First-principles data

Within DFT (r2SCAN), TaNi3/silicon(100) is found to have an interface energy of 0.02 J/m².
largely disordered Tl3W on a-HfSiO4, with 2 interfacial O atoms per nm² was studied in DFT (r2SCAN) (remark: a learned potential made the glass; this method failed its lab check), where its effective work function equals 4.356 eV.
Within r2SCAN+rVV10, cubic cadmium sulfide (110)/tetragonal AlInAs2(112) [zincblende (110)], lattice match 2 is found to have a work of separation of 1.43 J/m², a shortest distance across of 2.31 Å and an interface dipole of 0.07 eV.
the nickel(111)–zinc tungstate (010) (wolframite type) interface was studied in r2SCAN+rVV10 (remark: this method failed a lab check: a work of adhesion's change between two substrates), where its work of separation equals 1.13 J/m², its work of adhesion (at most twice the metal's surface energy) equals 1.13 J/m² and its contact angle equals 123 degrees.
Within HSE06 + SOC, ZnSe0.5Te0.5/MgSe on InP(001) is found to have an electron barrier from the first layer into the second of 0.138 eV, a hole barrier from the first layer into the second of 1.447 eV, a computed first layer's gap of 1.938 eV and a computed second layer's gap of 3.524 eV.
Within r2SCAN+rVV10 with HSE06 band edges, F-43m GaAs(110) on P-4m2 InGaP2(112) [zincblende (110)], fit 2 (remark: not checked against measurements) is found to have a valence offset (film less substrate) of 0.42 eV and a conduction offset (film less substrate) of -0.06 eV. In the lab, the interface of GaAs with Ga0.5In0.5P shows a valence band offset of 0.3 eV (GaAs's edge is the higher) and a conduction band offset of 80 meV (Ga0.5In0.5P's edge is the higher, composition x about 0.5, photoluminescence).
the orthorhombic La3TaO7(110)/hexagonal yttrium fluorosulfide (0001) heterojunction was studied in r2SCAN+rVV10 with HSE06 band edges, where its valence offset (film less substrate) equals -0.93 eV and its conduction offset (film less substrate) equals 0.46 eV.
Within r2SCAN+rVV10 with HSE06 band edges, the tetragonal germanium dioxide (101)/rhombohedral zinc metatitanate (0001) heterojunction is found to have a valence offset (film less substrate) of -2.09 eV and a conduction offset (film less substrate) of -3.10 eV.
HfRu/zinc telluride (001) was studied in DFT (r2SCAN), where its interface energy equals 0.97 J/m².
titanium dioxide (101) (P4_2/mnm) covered by hexagonal Nb5N6(0001) was studied in r2SCAN+rVV10 with HSE06 band edges (remark: this method failed a lab check: a barrier's change between two metals on one substrate), where its electron barrier equals 0.45 eV and its hole barrier equals 2.93 eV.
Within r2SCAN+rVV10, P63/mmc InSe(0001) on R-3 La4Ti3O12(01-12) is found to have a work of separation of 0.34 J/m², a shortest distance across of 3.14 Å and an interface dipole of 0.36 eV.
Within r2SCAN+rVV10 with HSE06 band edges, monolayer Sb2Te3 on Os(10-10) (remark: the sheet didn't stay whole; this method failed a lab check: a barrier's change between two contacts, against spectra) is found to have an electron barrier of 0.021 eV and a hole barrier of 0.713 eV.